First-principles data

crystal & system & theory & remark & result \\
\hline
the aqueous cleavage of the In-O bond of In(OH)2(H2O)-OIn(OH)2(H2O) (a cluster model of In2O3) by NH2OH (by its O) & 3 further explicit waters, etchant at 1 mol/L, a path on which the metal first binds the new group & ωB97M-V/SMD//B3LYP-D4 & this method missed its lab check; the metal has fewer neighbors than in many solids, so may react far more easily than its film; the metal may hold too few waters; ωB97M-V's barriers on metals are below measured ones; forms with a further bridge, which can be much lower, were left out & ΔG‡ component at 25 °C from the electronic energy in vacuum 126.6 kJ mol⁻¹; continuum solvation contribution to the Gibbs energy of activation at 25 °C -67.7 kJ mol⁻¹; ΔZPE‡ at 25 °C -7.9 kJ mol⁻¹; ΔH‡_thermal (25 °C, excl. ZPE) 4.7 kJ mol⁻¹; entropic component of the activation free energy (−TΔS, 25 °C) -12.5 kJ mol⁻¹ \\
diamond(001) (2×1), H-covered apart from the site & reaction C2H2(g) → C2H2* (addition to dangling bonds; one C atom bonds to each site) at the two atoms of one dimer (bare C and bare C), 1.01 nm² surface cell & r²SCAN+rVV10 & not checked against measurements & adsorption energy prior to reaction, negative for binding -0.23 eV; reaction energy from separated reactants to product -3.76 eV \\
N dangling bond backed by two Si and one Ga, with the N replaced by O, near the Si$_{3}$N$_{4}$/polar GaN interfaces & Ga-face (0001) GaN/a-Si$_{3}$N$_{4}$ interface 1, 1.3 Å into the Si$_{3}$N$_{4}$ & HISS & one site in one model; not checked against measurements & passivation energy relative to molecular O$_{2}$ and N$_{2}$, E$_{F}$ at GaN mid-gap, negative when exothermic -3.55 eV \\
polar orthorhombic (Pca21) Hf0.5Zr0.5O2 with N on 3.12% of the anion sites and F on 3.12% of the anion sites & stress-free, one quasi-random Hf16Zr16O60N2F2 cell, single domain, axis 1 the long one and 3 along the polarization as counted from fluorite & GGA-PBEsol & not checked against measurements & d33 piezoelectric coefficient -1.4 pm/V; d31 piezoelectric coefficient -2.5 pm/V; d32 piezoelectric coefficient -2.3 pm/V; d15 piezoelectric coefficient -2.8 pm/V; d24 piezoelectric coefficient 7.8 pm/V; piezoelectric strain coefficient d33,f of a laterally clamped film, along c -2.92 pm/V \\